Computed values

## C impurity in a Σ3(110) twist boundary of BCC W, areal solute density 1.17 atoms/nm²
PBEsol results
remark: the same calculation in r2SCAN missed its lab check
impurity segregation energy at its preferred segregation site, relative to its preferred site in bulk tungsten (negative if bound): -1.57 eV